r²SCAN run on B at the Σ9 (221)[1-10] symmetric tilt grain boundary in fcc Ir, one solute atom per 0.89 nm² (remark: this method missed its lab check) finished: solute trapping energy at the most stable trap site relative to an interstitial site in bulk Ir, negative if trapped = -1.74 eV